Simulation summary

DFT (LDA) predicts that chromium cobalt nickel boride (CrCoNi2B4) (No. 6) (under biaxial strain of +1.5% in the (001) plane, other dimensions fixed) has a computed Eg of 0.00 eV. SCAN predicts that CSi5 (No. 164) has a mean density of states in a window of roughly ±0.4 eV centred on EF of 0.110 states/eV per atom. DFT-PBE gives ZnHgSeTe (No. 156) a VRH shear modulus G of 15.50 GPa, an isotropic Young's modulus in the Voigt–Reuss–Hill (VRH) scheme of 41.23 GPa, a C11 of 57.68 GPa, a C12 of 31.20 GPa, a C13 of 26.84 GPa and a C33 of 81.90 GPa. DFT-PBEsol gives the Fe-Co-Ni compound Fe2CoNi (No. 123) (same cell size and shape as Fe2CoPd) a DOS at EF of 1.107 states/eV per atom, a Fermi velocity averaged over the Fermi surface of 3.204 10⁵ m/s, a DOS spin polarization near EF of -69.75 % and a largest on-site spin moment of 2.719 μB. WC predicts that indium scandium oxide (InScO3) (No. 161) has an average electron effective mass of 0.39 m_0. DFT-PBE predicts that PbCdSeTe (No. 160) (at 8 GPa) (remark: without LO-TO splitting) has a maximum zone-center phonon frequency (no LO-TO splitting) of 149 cm^-1. DFT-PBEsol predicts that ordered Sn0.5Ge2.5N4 (No. 166) (uniaxial [1-100] strain of +1%) (remark: doubtful) has a hole conductivity effective mass (directional harmonic mean) of 0.798 m_0. DFT-PBE gives AlB3N2Sb2 (No. 156) (at 1 GPa) an average volume per atom of 13.0 Å3/atom.